Computed values

Q: What does HSE06-D3(BJ)//r2SCAN+rVV10 give for the etch step (*N)2SiF2 + H2O(g) → (*N)SiF2(OH) + *NH (H2O breaking the Si-N back bond; once the site has reacted with 1 HF; the site also has a dative bond to *NH2) on β-Si3N4(0001) with 6.0 × 10^14 cm⁻² NH2 and 6.0 × 10^14 cm⁻² NH (cell area 1.50 nm²) (remark: not checked against measurements; other bonds change too)?
A: The reaction energy (from the separated reactants to the product, at the best site found) is -1.12 eV.

Task: estimate the r2SCAN result for an O atom (bonded to 3 In and 1 Zn; 3.68 Å from the defect) at interstitial H (charge -1; as a hydroxyl; nearest metals Ga at 2.3 Å, Zn at 2.5 Å, Zn at 2.6 Å, In at 3.0 Å and Zn at 3.1 Å) in InGaZnO4 (amorphous, quench rate = 3 K/ps) (remark: not checked against measurements; a learned potential made the glass; it may ionize in a larger cell; metals trap two of the electrons, and in HSE06 such forms are almost never as stable as charge +1; without the cell's charged background, about 0.2 eV higher per unit of positive charge; with the core hole its sign may differ).
Answer: initial-state O 1s binding-energy shift (relative to its element's mean in the defect-free film) -0.29 eV and initial-state O 1s binding-energy shift (relative to the same atom without the defect) -0.12 eV

Q: What does r2SCAN on r2SCAN+rVV10 geometries give for a C atom (bonded to 3 H and N; one of 8 alike) of intact adsorbed Sn(NMe2)4 on pristine Ir(111) (coverage = 0.98/nm2) (remark: partly dissociated, with a bond stretched by over 18%; at best metastable, as a reacted form is lower; a charge-transfer final state, so the main line may lie higher)?
A: The Bader charge of C (with the core hole, counting its charge) is -0.74 e and the adsorbate's gain of Bader electrons with the core hole (which overstates the charge transfer) is 0.66.

Q: What does rev-vdW-DF2 give for the reaction H2* → 2 H* on Ni-terminated δ-Ni2Si(100) (axes b < a < c) (remark: not checked against measurements)?
A: The reaction energy (each species adsorbed separately) is 0.04 eV.

Q: What does LDA give for wurtzite Al0.75Sc0.25N with Be on 6.25% of the cation sites and compensating vacancies on 2.08% of the N sites (cell and ions relaxed to zero stress, single Al33Sc12Be3N47 SQS cell) (remark: the same calculation in r2SCAN+rVV10 missed its lab check)?
A: The optical permittivity perpendicular to c is 5.17 and the optical permittivity along c is 5.48.

Q: What does binary-encounter-Bethe (BEB) theory on Hartree-Fock orbitals with an ωB97M-V threshold give for gaseous AgCl(PH3) (name: chloro(phosphine)silver) (remark: not checked against measurements; Hartree-Fock's electronic state may differ from DFT's)?
A: The peak total electron-impact ionization cross section is 12.9 Å² and the electron energy at the peak of the ionization cross section is 70 eV.

Task: estimate the r2SCAN with semicore states result for an O atom (bonded to 2 In, 1 Ga and 1 Zn at 1.86 to 2.53 Å) in amorphous In-Ga-Zn oxide (In:Ga:Zn = 2:1:1) (defect-free, quenched sample 6) (remark: such values missed their lab check; a learned potential made the glass).
Answer: quadrupole coupling C_Q of ¹⁷O -2.42 MHz

Task: estimate the transition-state theory on r2SCAN+rVV10 result for the reaction Mo(MeCp)(CO)2(NO) → O* + C8H7MoNO2* (Mo(MeCp)(CO)2(NO) = dicarbonyl(methylcyclopentadienyl)(nitrosyl)molybdenum) at a full inhibitor layer of acetic acid (bound by AcOH → C2H3O* + O* + ½ H2; 3.9 per nm²) on bare Mo(110) surface (at a gas pressure of 10 Pa, in a 1.54 nm² simulation cell) (remark: not checked against measurements; from a constrained structure, not a true saddle; with estimated vibrations).
Answer: log10 of the net rate per site in s⁻¹, ignoring competing reactions (150 °C) 4.2, log10 of the net rate per site in s⁻¹, ignoring competing reactions (250 °C) 4.2 and log10 of the net rate per site in s⁻¹, ignoring competing reactions (350 °C) 4.1